Computed values

We ran PET-OMAD-S+D3(BJ) (machine-learned potential) on GaAl4P5 [I-4] ((001) in-plane biaxial strain of -0.8%) and found that its energy difference ΔE with respect to the unstrained lattice is 0.988 meV atom⁻¹ and its direction-averaged in-plane stress σ_ip (positive for tension) is -0.989 GPa.